DFT results

compound; symmetry; case; theory; remark; result
tetragonal Y2SiTe; I4_1/amd; temperature: 300; DFT-r2SCAN; "without scattering by electrons; metallic, and in good metals electrons carry most of the heat; the lattice part leaves out scattering by electrons, so may be too high"; "lattice thermal conductivity along the most conductive direction at 300 K (BTE, r2SCAN) 12.86 W/m·K; isotopically pure average lattice thermal conductivity at 300 K (r2SCAN, BTE) 11.82 W/m·K; lattice thermal conductivity along the a axis at 300 K from the Boltzmann transport equation with r2SCAN 12.86 W/m·K; κ_lat,b (300 K, BTE, r2SCAN) 12.86 W/m·K; c-axis lattice thermal conductivity at 300 K from the Boltzmann transport equation with r2SCAN 8.80 W/m·K"
tetragonal YCuIn2; I4/mmm; -; DFT-PBEsol; -; net spin moment 0.0 μ_B/atom
monoclinic TlYP2Se6(102); P2_1; -; DFT-r2SCAN; -; surface energy σ 0.2 J m⁻²
trigonal LaMg2Bi2(10-11); P-3m1; -; DFT-r2SCAN; -; vacuum work function 3.0 eV